DFT results

Si_Hf-Ti_Hf in monoclinic HfO2 [P21/c] was studied in PBE0 (remark: the host may rearrange around Si_Hf–Ti_Hf(+2)), where its pairing energy ((Si_Hf-Ti_Hf)^2+ formed from Si_Hf^1+ + Ti_Hf^1+, > 0 is attractive) equals 0.42 eV.